Calculated properties

monoclinic Sn3Si3Ge8 (Cm); MACE-MPA-0 (machine-learned potential); formation energy 0.06 eV per atom
tetragonal NdAuSb2 (P4/nmm); r²SCAN; formation energy -0.71 eV per atom
monoclinic Co8Ni2Pt (C2/m); r²SCAN; formation energy -0.04 eV per atom
monoclinic ordered InSe0.75S0.25 (Pm); N12 (remark: doubtful: it includes the strain energy of another functional's geometry); formation energy -0.43 eV per atom
monoclinic Ga8PAs6Sb (Cm); TM (remark: doubtful: it includes the strain energy of another functional's geometry); formation energy -0.27 eV per atom
monoclinic Co2PdAu5Ni6 (C2); PBEsol; formation energy 0.10 eV per atom
Cu4BeZnGe2Se6Te2 (Pm); r²SCAN; formation energy -0.36 eV per atom
tetragonal Ag8Sb (I4/mmm); LDA (remark: doubtful: it includes the strain energy of another functional's geometry); formation energy 0.05 eV per atom
BaScAgSe3 (P21/m); PBEsol; formation energy -1.47 eV per atom
hexagonal ordered GaTe0.25Se0.75 (P63mc); optB88-vdW (remark: doubtful: it includes the strain energy of another functional's geometry); formation energy -0.52 eV per atom
monoclinic ordered Ti0.25Hf0.75Se2 (P2/m); r²SCAN+rVV10 (remark: doubtful: it includes the strain energy of another functional's geometry); formation energy -1.48 eV per atom
orthorhombic Ta11W (Cmmm); HSE06 (remark: doubtful: it includes the strain energy of another functional's geometry); formation energy -0.02 eV per atom
monoclinic Ru6Al4SiGe (C2/m); r²SCAN+rVV10 (remark: doubtful: it includes the strain energy of another functional's geometry); formation energy -0.69 eV per atom
rhombohedral TaSi7C8 (R3m); HSE06; formation energy -0.19 eV per atom
cubic Pt3RhAl4 (Im-3m); RPA@r²SCAN; formation energy -0.97 eV per atom
tetragonal Cs2HfBrCl4I (I4mm); HSE06; formation energy -2.01 eV per atom
rhombohedral Mg4IrRh3 (R-3m); r²SCAN+D3(BJ) (remark: doubtful: it includes the strain energy of another functional's geometry); formation energy -0.44 eV per atom
orthorhombic MgCd2S3 (Cmc21); optPBE-vdW (remark: doubtful: it includes the strain energy of another functional's geometry); formation energy -1.03 eV per atom
orthorhombic K2CuSb (Cmcm); HSE06; formation energy -0.41 eV per atom
monoclinic Pd2Co2Ni2SiGe2 (Pm); SevenNet-0 (machine-learned potential); formation energy -0.42 eV per atom
RhGa4Al (I4/mcm); r²SCAN; formation energy -0.37 eV per atom
rhombohedral InSnBr3 (R-3); r²SCAN (remark: doubtful: it includes the strain energy of another functional's geometry); formation energy -0.88 eV per atom
orthorhombic ZnSnPAs (I212121); r²SCAN; formation energy -0.26 eV per atom
tetragonal FePt8 (I4/mmm); r²SCAN; formation energy -0.17 eV per atom